First-principles data

a-GeO$_{2}$, reaction Ge-O + HF → Ge-F + H-O of one molecule with one Ge-O bond, initial state with the molecule next to one 1.76 Å bond chosen for a low-lying TS, where the attacked Ge has 4 O neighbors and the leaving O has 2 Ge, at 110° to that bond / r2SCAN+rVV10 (remark: a learned potential made the glass; other bonds change too) / interatomic distance from the attacked Ge center to the leaving-group O: 1.79 Å / Ge(attacked)–F(molecule) distance: 3.85 Å / F–H distance (F from the molecule, H the transferred atom): 1.00 Å / d(O_leaving–H_transferred): 1.46 Å